Computed values

With HSE12, we obtain for intermetallic V$_{4}$RhAu$_{3}$ [I4/mmm, No. 139] (remark: doubtful: a missing or small moment may come from starting with too little spin, or none) a lowest Γ-point phonon frequency excluding acoustic modes (imaginary reported as negative) of -85.68 cm⁻¹.
Calculations on Ar [Pm$\bar{3}$n, No. 223] (6 GPa) with rVV10 (remark: doubtful: two programs disagree under rVV10) yield a lowest Γ-point phonon frequency excluding acoustic modes (imaginary reported as negative) of 60.08 cm⁻¹.
With MACE-MPA-0+D3(BJ) (machine-learned potential), we obtain for AsCa$_{2}$PS$_{6}$ [R3, No. 146] (under biaxial strain of +1% in the (0001) plane, other dimensions fixed) a lowest Γ-point phonon frequency excluding acoustic modes (imaginary reported as negative) of 56.28 cm⁻¹.
With GGA-PBEsol, we obtain for intermetallic Ta$_{2}$Os [P$\bar{3}$m1, No. 164] a lowest Γ-point phonon frequency excluding acoustic modes (imaginary reported as negative) of 139.7 cm⁻¹.
Calculations on B19 VPt [Pmma] with r²SCAN yield a lowest Γ-point phonon frequency excluding acoustic modes (imaginary reported as negative) of 77.97 cm⁻¹.
With GGA-PBEsol, we obtain for potassium lithium antimonide (KLi$_{2}$Sb) [R3m, No. 160] a lowest Γ-point phonon frequency excluding acoustic modes (imaginary reported as negative) of 58.26 cm⁻¹, a directionally averaged lattice thermal conductivity κ$_{L}$ at room temperature of 2.288 W m-1 K-1, an in-plane (⊥ c) lattice thermal conductivity at room temperature of 2.775 W m-1 K-1, a κ$_{ph}$ ∥ c at room temperature of 1.314 W m-1 K-1 and a Tr(κ$_{L}$)/3 at room temperature with zero isotopic mass variance of 2.303 W m-1 K-1.
Calculations on Hg$_{3}$S$_{2}$Te$_{2}$Zn [R3m, No. 160] (keeping the CdHg$_{3}$S$_{2}$Te$_{2}$ lattice) with vdW-DF2 yield a lowest Γ-point phonon frequency excluding acoustic modes (imaginary reported as negative) of 17.27 cm⁻¹.
With r²SCAN, we obtain for GeSiSn [C2/m, No. 12] a lowest Γ-point phonon frequency excluding acoustic modes (imaginary reported as negative) of 60.75 cm⁻¹.
With GGA-PBEsol, we obtain for SrAg2PbGe [Imm2] a lowest Γ-point phonon frequency excluding acoustic modes (imaginary reported as negative) of 56.93 cm⁻¹.
Calculations on intermetallic SrMg$_{2}$Bi$_{2}$ [I4/mmm, No. 139] (biaxially strained by -1% in the (001) plane) with r²SCAN yield a lowest Γ-point phonon frequency excluding acoustic modes (imaginary reported as negative) of 52.71 cm⁻¹.
Calculations on intermetallic Nb$_{2}$V$_{3}$Al [R$\bar{3}$m, No. 166] with r²SCAN yield a lowest Γ-point phonon frequency excluding acoustic modes (imaginary reported as negative) of 138.8 cm⁻¹.
Calculations on Ti4Co3Cu [Pmmm] with GGA-PBEsol yield a lowest Γ-point phonon frequency excluding acoustic modes (imaginary reported as negative) of -42.22 cm⁻¹.
Calculations on yttrium aluminum indium oxide (Y$_{2}$AlInO$_{6}$) [Cm, No. 8] (under biaxial strain of -3% in the (100) plane, other dimensions fixed) with PET-MAD-S 1.6 (machine-learned potential) yield a lowest Γ-point phonon frequency excluding acoustic modes (imaginary reported as negative) of 89.96 cm⁻¹.
Calculations on AsBIn$_{3}$P$_{3}$ [Amm2, No. 38] with GGA-PBEsol yield a lowest Γ-point phonon frequency excluding acoustic modes (imaginary reported as negative) of 43.79 cm⁻¹, a directionally averaged lattice thermal conductivity κ$_{L}$ at room temperature of 9.745 W m-1 K-1 and a Tr(κ$_{L}$)/3 at room temperature with zero isotopic mass variance of 9.781 W m-1 K-1.
Calculations on Hf2CdC [R3m] with r²SCAN yield a lowest Γ-point phonon frequency excluding acoustic modes (imaginary reported as negative) of 70.48 cm⁻¹.
Calculations on C$_{2}$CuN$_{2}$S$_{2}$ [P$\bar{1}$, No. 2] with r2SCAN+D3(BJ) (remark: not the ground state) yield a lowest Γ-point phonon frequency excluding acoustic modes (imaginary reported as negative) of 64.96 cm⁻¹.